DFT results

Compound	Symmetry	System	Theory	Remark	Result
rutile germanium oxide	P42/mnm	Cd substitutional on Ge (CdGe), in its lowest form at each charge	DD-r2SCAN	not checked against measurements	defect relaxation volume for q = 0 9.6 Å3
cubic titanium monocarbide	-	Li substitutional on Ti (LiTi)	DFT-PBEsol	not checked against measurements	defect relaxation volume 0.6 Å3; strain derivative of the formation energy under tensile biaxial strain in the (001) plane -15 meV/%; strain coefficient of the formation energy for uniaxial stress along [100], tension positive -6 meV/%
InP (indium(III) phosphide)	-	P-site vacancy adjacent to an As substitutional on P (VP–AsP), in the lowest form on its migration path	DD-r2SCAN	a rival form or path lies close; the same calculation in r2SCAN missed its lab check	relaxation volume ΔV_rel of the -1 charge state, Fermi energy at the valence band edge -20.2 Å3; relaxation volume at charge -1, Fermi level at the bottom of the conduction band -34.3 Å3
GaAs (gallium(III) arsenide)	-	Rh substitutional on Ga (RhGa), in its lowest form at each charge	DFT-HSE06	-	relaxation volume ΔV_rel of the +1 charge state, Fermi energy at the valence band edge -2.9 Å3; relaxation volume at charge +1, Fermi level at the bottom of the conduction band 15.8 Å3; (dE_f/dε_∥)_min over orientations, (001) biaxial strain, tension positive, q = +1, EF = E_VBM -19 meV/%; maximum dE_f/dε over defect orientations for biaxial tensile strain in the (001) plane, q = +1, EF at the VBM 32 meV/%; dE_f/dε for uniaxial stress ∥ [110] (ε > 0 in tension, q = +1, EF = E_VBM, min. over orientations) -45 meV/%; maximum strain derivative of the defect formation energy over orientations, uniaxial tension along [110], charge state +1, Fermi level at the VBM 26 meV/%